CdHgSnGeAs4 (I-4) by PBEsol -> mean density of states in a window of roughly ±0.4 eV centred on E_F 0.181 states/eV per atom, VRH shear modulus G 22.58 GPa, VRH Young's modulus 59.88 GPa, highest phonon frequency at q = 0 for the cell used in the calculation 252.2 cm-1, mixing enthalpy with respect to I-42m Cd₂SnGeAs₄ and I-42m Hg₂SnGeAs₄ 0.997 meV per atom, Poisson's ratio ν_H in the Hill approximation 0.326
monoclinic ordered Ta₅Mo₀.₅W₀.₅ (C2/m, no. 12), ε_biax = -1.5% in the (001) plane by TM -> mean density of states in a window of roughly ±0.4 eV centred on E_F 1.099 states/eV per atom
monoclinic intermetallic VAu₅ (P2/m, no. 10), ε_biax = +1.5% in the (001) plane by vdW-DF2 -> mean density of states in a window of roughly ±0.4 eV centred on E_F 0.664 states/eV per atom, largest atomic spin magnetic moment 2.318 μ_B
RuSn2 (I4/mcm) by PBEsol -> mean density of states in a window of roughly ±0.4 eV centred on E_F 0.648 states/eV per atom, highest phonon frequency at q = 0 for the cell used in the calculation 235.3 cm-1
orthorhombic TaVIr₂O₈ (tantalum vanadium iridium oxide) (Immm, no. 71), ε_biax = +0.5% in the (001) plane by optB88-vdW -> mean density of states in a window of roughly ±0.4 eV centred on E_F 0.398 states/eV per atom, near-E_F spin polarization 29.60 %, largest atomic spin magnetic moment 1.088 μ_B
La2Sc3P4As (Imm2) by MS0 -> mean density of states in a window of roughly ±0.4 eV centred on E_F 0.100 states/eV per atom, mixing enthalpy with respect to Immm La₅P₄As and Immm Sc₅P₄As 116.1 meV per atom
orthorhombic intermetallic VMo (Cmmm, no. 65) by r²SCAN+SOC -> mean density of states in a window of roughly ±0.4 eV centred on E_F 0.900 states/eV per atom
Ca3MgAg2 (P4/mmm) by BEEF-vdW -> mean density of states in a window of roughly ±0.4 eV centred on E_F 0.761 states/eV per atom
Ta4Nb4NiPd3 (I4mm) by HSE06 -> mean density of states in a window of roughly ±0.4 eV centred on E_F 0.622 states/eV per atom
orthorhombic OS₈W₃ (Cmmm, no. 65) by r²SCAN+SOC -> mean density of states in a window of roughly ±0.4 eV centred on E_F 0.474 states/eV per atom
W3Zn2CdAl6 (Fmmm) by AM05 -> mean density of states in a window of roughly ±0.4 eV centred on E_F 0.140 states/eV per atom
orthorhombic intermetallic Nb₃CoIr₂Al₆ (Cmmm, no. 65) by PBEsol -> mean density of states in a window of roughly ±0.4 eV centred on E_F 0.374 states/eV per atom, VRH shear modulus G 93.43 GPa, VRH Young's modulus 239.3 GPa, highest phonon frequency at q = 0 for the cell used in the calculation 394.4 cm-1, Poisson's ratio ν_H in the Hill approximation 0.281, polycrystalline longitudinal elastic wave velocity v_l 6.033 km s⁻¹
monoclinic intermetallic Ti₅Cd (P2/m, no. 10) by SCAN -> mean density of states in a window of roughly ±0.4 eV centred on E_F 1.253 states/eV per atom
tetragonal intermetallic RuNi₂Al₃ (P4/mmm, no. 123) by PBEsol -> mean density of states in a window of roughly ±0.4 eV centred on E_F 0.398 states/eV per atom
tetragonal Ag₄O₃ (silver oxide) (I4₁/amd, no. 141) by HSE06 -> mean density of states in a window of roughly ±0.4 eV centred on E_F 0.313 states/eV per atom
tetragonal CaAg₂Se₄ (calcium silver selenide) (I4₁/a, no. 88) by LDA (remark: doubtful: the average over energy may be far from the value at the Fermi level itself, and can even change the other way) -> mean density of states in a window of roughly ±0.4 eV centred on E_F 0.318 states/eV per atom
Ca2La4Pd3Pt3 (I4/mmm) by PBEsol -> mean density of states in a window of roughly ±0.4 eV centred on E_F 0.570 states/eV per atom
LaMnSi3 (Fmm2) by PBEsol (remark: doubtful: it relaxed to a cell whose proportions differ from the given one's by over 8%) -> mean density of states in a window of roughly ±0.4 eV centred on E_F 0.682 states/eV per atom
tetragonal La₃YSc₄Sb₄ (lanthanum yttrium scandium antimonide) (I4mm, no. 107), sheared by +5.4% between the [001] and [100] axes by r²SCAN+SOC -> mean density of states in a window of roughly ±0.4 eV centred on E_F 0.972 states/eV per atom, energy relative to the unstrained structure 8.433 meV per atom, stress in shear 1.748 GPa
rhombohedral TiTa₃V₂N₆ (titanium tantalum vanadium nitride) (R32, no. 155), lattice fixed to that of TiTa₃Nb₂N₆ by HSE03 -> mean density of states in a window of roughly ±0.4 eV centred on E_F 0.296 states/eV per atom
rhombohedral intermetallic NiPt₃ (R-3m, no. 166) by optB86b-vdW -> mean density of states in a window of roughly ±0.4 eV centred on E_F 1.476 states/eV per atom, near-E_F spin polarization -25.02 %, largest atomic spin magnetic moment 0.587 μ_B
tetragonal intermetallic Sc₃CoNiPt (I4/mmm, no. 139) by BEEF-vdW -> mean density of states in a window of roughly ±0.4 eV centred on E_F 0.631 states/eV per atom, near-E_F spin polarization 2.89 %, largest atomic spin magnetic moment 0.856 μ_B, mixing enthalpy with respect to P4/mmm Sc₃CoNi₂ and P4/mmm Sc₃CoPt₂ -8.717 meV per atom
tetragonal intermetallic Hf₃TaIn₈ (I4/mmm, no. 139) by rev-vdW-DF2 -> mean density of states in a window of roughly ±0.4 eV centred on E_F 0.602 states/eV per atom
trigonal Ge₄Pb₇Si (P3m1, no. 156) by r2SCAN -> mean density of states in a window of roughly ±0.4 eV centred on E_F 0.328 states/eV per atom
monoclinic ordered AgBr₀.₅I₁.₅ (Pm, no. 6) by r²SCAN+D3(BJ) -> mean density of states in a window of roughly ±0.4 eV centred on E_F 0.547 states/eV per atom, highest phonon frequency at q = 0 for the cell used in the calculation 167.4 cm-1
TaV (P4/nmm), 4 + 4 superlattice by HSE06 -> mean density of states in a window of roughly ±0.4 eV centred on E_F 1.022 states/eV per atom
orthorhombic intermetallic LaPt₂ZnAg (F222, no. 22) by optPBE-vdW -> mean density of states in a window of roughly ±0.4 eV centred on E_F 0.429 states/eV per atom, highest phonon frequency at q = 0 for the cell used in the calculation 172.8 cm-1, mixing enthalpy with respect to I4/mmm LaPt₂Zn₂ and I4/mmm LaPt₂Ag₂ 21.78 meV per atom
orthorhombic Ag₂Cu₂LaLuZn₆ (Imm2, no. 44) by r²SCAN+D4 -> mean density of states in a window of roughly ±0.4 eV centred on E_F 0.441 states/eV per atom, mixing enthalpy with respect to P-6m2 LaAgCuZn₃ and P-6m2 LuAgCuZn₃ 8.475 meV per atom
monoclinic intermetallic Ag₃CuIn₂ (Pm, no. 6) by HSE06 (remark: doubtful) -> mean density of states in a window of roughly ±0.4 eV centred on E_F 0.219 states/eV per atom
orthorhombic TiRh₂Si (titanium rhodium silicide) (Fmmm, no. 69) by LDA (VWN) -> mean density of states in a window of roughly ±0.4 eV centred on E_F 0.575 states/eV per atom
Pt4AlGa3Ge4 (P-43m), +2% uniaxial strain along [001] by r2SCAN -> mean density of states in a window of roughly ±0.4 eV centred on E_F 0.289 states/eV per atom, energy relative to the unstrained structure 1.020 meV per atom, applied uniaxial stress (σ > 0 for tension) 0.968 GPa
cubic CGe₃Ta (Pm-3m, no. 221) by HSE06 -> mean density of states in a window of roughly ±0.4 eV centred on E_F 0.590 states/eV per atom, highest phonon frequency at q = 0 for the cell used in the calculation 373.8 cm-1